r2SCAN+rVV10 predicts that the reaction Si-N + H2O → Si-OH + H-N of one molecule with one Si-N bond in a-SiOCN containing 11 at.% H (Si₄₀O₄₀N₁₈C₁₀H₁₄ cell) (N bound to 3 Si is displaced from Si with 2 O and 2 N ligands, at a single representative 1.72 Å bond forming Si–N–Si angles of 122° and 127°) (remark: not checked against measurements; the glass is a bond-switching model) has an energy of the molecule beside the bond before it reacts (relative to the free gas and the empty glass) of -0.40 eV.

PBE0-D3(BJ) on r2SCAN+rVV10 geometries gives the reaction Si-O + HF → Si-F + H-O of one molecule with one Si-O bond in a-SiO₂ after densification (site selected as typical, Si–O distance 1.62 Å, first shell of 4 O for the attacked Si and 2 Si for the leaving O, Si–O–Si = 139°) (remark: not checked against measurements; the glass is a bond-switching model) an energy of the molecule beside the bond before it reacts (relative to the free gas and the empty glass) of 0.09 eV.

rev-vdW-DF2 on r2SCAN+rVV10 geometries gives the reaction B-O + H2 → B-H + H-O of one molecule with one B-O bond in BPSG with an atomic ratio B:P:Si = 3:2:14 (modeled as Si₂₈B₆P₄O₇₅) (at one 1.35 Å bond of the attacked BO3 unit, selected for low transition-state energy, the leaving O bridging 1 B and 1 Si at an angle of 134°) (remark: not checked against measurements; the glass is a bond-switching model) an energy of the molecule beside the bond before it reacts (relative to the free gas and the empty glass) of 0.20 eV.

PBE0-D3(BJ) on r2SCAN+rVV10 geometries predicts that the reaction Si-O + NH3 → Si-NH2 + H-O of one molecule with one Si-O bond in organosilicate glass (SiCOH) with CH3/Si = 1 (Si₂₂C₂₂O₃₃H₆₆ model) (one typical bond, r = 1.63 Å, θ(Si–O–Si) = 133°, nearest neighbors of attacked Si: 3 O and 1 C, of leaving O: 2 Si) (remark: not checked against measurements; the glass is a bond-switching model) has an energy of the molecule beside the bond before it reacts (relative to the free gas and the empty glass) of -0.11 eV.

r2SCAN+rVV10 predicts that the reaction Si-O + HCl → Si-Cl + H-O of one molecule with one Si-O bond in phosphorus-doped oxide (PSG) with 1 P per 8 Si (Si₃₂P₄O₇₄ cell) (site selected as typical, Si–O distance 1.61 Å, first shell of 4 O for the attacked Si and 2 Si for the leaving O, Si–O–Si = 158°) (remark: not checked against measurements; the glass is a bond-switching model) has an energy of the molecule beside the bond before it reacts (relative to the free gas and the empty glass) of -0.35 eV.

PBE0-D3(BJ) on r2SCAN+rVV10 geometries gives the reaction B-O + HF → B-F + H-O of one molecule with one B-O bond in borosilicate glass with four B to 15 Si (modelled as Si30B8O72) (at one 1.36 Å bond picked as typical, with the attacked B bonded to 3 O, and the leaving O to 1 B and 1 Si at an angle of 125° to the bond) (remark: not checked against measurements; the glass is a bond-switching model) an energy of the molecule beside the bond before it reacts (relative to the free gas and the empty glass) of -0.38 eV.

PBE0-D3(BJ) on r2SCAN+rVV10 geometries predicts that the reaction C=C + HF → C(F)-CH of one molecule with one C=C bond in hydrogenated amorphous carbon (a-C:H) with 36% H (modelled as C96H54) (at one 1.35 Å bond picked for a low transition state, with the attacked C bonded to 3 C, and the double bond's other C to 3 C at angles of 109° and 115° to the bond) (remark: not checked against measurements; the glass is a bond-switching model) has an energy of the molecule beside the bond before it reacts (relative to the free gas and the empty glass) of -0.34 eV.

r2SCAN on r2SCAN+rVV10 geometries gives the reaction Si-O + H2O → Si-OH + H-O of one molecule with one Si-O bond in Si₂₇C₁₈O₄₅H₅₄ model of porous organosilicate glass (SiCOH) with two methyls for every three silicon atoms (one typical bond, r = 1.62 Å, θ(Si–O–Si) = 141°, nearest neighbors of attacked Si: 3 O and 1 C, of leaving O: 2 Si) (remark: not checked against measurements; the glass is a bond-switching model) an energy of the molecule beside the bond before it reacts (relative to the free gas and the empty glass) of -0.26 eV.

PBE0-D3(BJ) on r2SCAN+rVV10 geometries predicts that the reaction Al-O + H2O → Al-OH + H-O of one molecule with one Al-O bond in vitreous Zr₂Al₂O₇ (local environment of one typical 1.82 Å bond: 5 O around the attacked Al, 1 Al and 2 Zr around the leaving O, whose remaining bonds make 108° and 136° with that bond) (remark: not checked against measurements; a learned potential made the glass; other bonds change too; the search is unsure in glasses with a metal) has an energy of the molecule beside the bond before it reacts (relative to the free gas and the empty glass) of 0.99 eV.

PBE0-D3(BJ) on r2SCAN+rVV10 geometries gives the reaction Si-O + NH3 → Si-NH2 + H-O of one molecule with one Si-O bond in vitreous Al₂SiO₅ (at one 1.57 Å bond of the attacked SiO4 unit, selected for low transition-state energy, the leaving O bridging 1 Si and 1 Al at an angle of 147°) (remark: not checked against measurements; a learned potential made the glass; other bonds change too; the search is unsure in glasses with a metal) an energy of the molecule beside the bond before it reacts (relative to the free gas and the empty glass) of -0.81 eV.

rev-vdW-DF2 on r2SCAN+rVV10 geometries gives the reaction Si-CH3 + H2O → Si-OH + CH4 of one molecule with one Si-CH3 bond in Si₃₀C₁₀O₅₅H₃₀ model of organosilicate glass (SiCOH) with a methyl-to-silicon ratio of 1:3 (scission of one 1.83 Å bond chosen for its low-lying transition state, with 3 O and 1 C around the attacked silicon and 3 H and 1 Si around the leaving carbon, whose other bonds lie 110°, 111° and 112° from it) (remark: not checked against measurements; the glass is a bond-switching model) an energy of the molecule beside the bond before it reacts (relative to the free gas and the empty glass) of 0.11 eV.

rev-vdW-DF2 on r2SCAN+rVV10 geometries predicts that the reaction Si-Si + HF → Si-F + H-Si of one molecule with one Si-Si bond in non-crystalline SiC hydrogenated to 42 at.% H (cell formula Si₄₀C₄₄H₆₀) (at one 2.49 Å bond picked for a low product, with the attacked Si bonded to 1 H, 2 C and 1 Si, and the leaving Si to 3 C and 1 Si at angles of 98°, 107° and 135° to the bond) (remark: not checked against measurements; the glass is a bond-switching model) has an energy of the molecule beside the bond before it reacts (relative to the free gas and the empty glass) of -0.27 eV.